We ran PBEsol ΔSCF on r²SCAN+rVV10 geometries on a C atom (in a molecule with no bond to the surface; bonded to 3 H and C; one of 6 alike) of intact adsorbed Mo(NtBu)2(NMe2)2 on β-Si3N4(0001) termination carrying 6.0 NH2 + 6.0 NH per nm² (coverage 0.67 per nm²) (remark: its lab check passed, but had no case like this) and found that its C 1s core ionization energy (relative to the vacuum level of the surface with no adsorbate, calibrated using one experimental peak) is 289.45 eV.
When a C atom (bonded to O, and to O and Hf of the surface) of intact adsorbed CO on bare (001) surface of monoclinic HfO2 (coverage 0.95 per nm²) is calculated with PBEsol ΔSCF on r²SCAN+rVV10 geometries (remark: its lab check passed, but had no case like this; the surface is metastable, as it has a lower form; a bond of the surface opens; less sure, as electrons probably drifted into a level that the hole pulls down), the C 1s core ionization energy (relative to the vacuum level of the surface with no adsorbate, calibrated using one experimental peak) is 293.12 eV.